First-principles data

Crystal  Space group  Case  Functional  Remark  Result
Ca5Al2Si3O14  C2/c  (10-1) surface, ending in Si over CaO, from the bulk band edges  HSE06 hybrid DFT  -  electron affinity (EA) -0.1 eV
topaz-type Al2GeO4F2  -  V_F center  HSE06 hybrid DFT  further charges may be stable  charge-state transition level (+1/0) referenced to the VBM 5.48 eV; charge-state transition level (+1/0) under the CBM 0.99 eV; charge-state transition level (0/−1) referenced to the VBM 5.71 eV; charge-state transition level (0/−1) under the CBM 0.76 eV
TlAlSiO4  Pnma  self-localized electron  r2SCAN meta-GGA  -  self-trapping energy EST 0.11 eV; energy level below the conduction band minimum 1.08 eV; lattice deformation energy 0.97 eV; hopping barrier 0.03 eV
calcium scandate  Pnma  (001) surface plane, O termination above O and Ca, from the bulk band edges  HSE06 hybrid DFT  -  ionization potential 6.8 eV
cerium hafnium oxide (CeHf3O8)  P-1  V_Hf center, site 2i at 0.23 0.71 0.99  HSE06 hybrid DFT  further charges may be stable  charge-state transition level (+2/+1) referenced to the VBM 0.83 eV; charge-state transition level (+2/+1) under the CBM 3.09 eV; charge-state transition level (+1/0) referenced to the VBM 1.30 eV; charge-state transition level (+1/0) under the CBM 2.62 eV; charge-state transition level (0/−1) referenced to the VBM 1.77 eV; charge-state transition level (0/−1) under the CBM 2.15 eV
SrBiSe2F  P4/nmm  (112) surface, ending in Se (out of SrSe) over Bi, half a plane of F, Se, Sr (out of SrSe) and SrSe, from the bulk band edges  r²SCAN+rVV10  -  ionization potential 5.2 eV
In0.5Al3.5C3  R-3m  chemically disordered alloy  r2SCAN meta-GGA  -  volume per atom 12 Å3/atom
UCr5P3  P21/m  (10-1) surface, ending in U over 2 Cr  r2SCAN meta-GGA  -  outward relaxation of surface U atoms relative to the slab center -0.21 Å